Calculations on intermetallic Sc5Pd4Zn [No. 123] with DFT (r2SCAN) yield a lattice parameter a of 3.293 Å, a c lattice constant of 16.58 Å, a density of 6.612 g/cm3, a mean nearest-neighbour (NN) spacing of 2.848 Å and a shortest interatomic distance of 2.835 Å.
With vdW-DF-cx, we obtain for a neutral O vacancy (V_O) (next to 1 Ta and 1 Ti) in Sr3Ta2TiO9 (strontium tantalum titanium oxide) [No. 164] (30-atom cell, chemical potentials of the pure elements) (remark: doubtful: it includes the strain energy of another functional's geometry) a defect formation enthalpy ΔHf of 6.87 eV.